| crystal | space group | functional | average volume per atom [Å^3/atom] |
|---|---|---|---|
| Ru3Zn | Pbcm, #57 | DFT (r2SCAN) | 14 |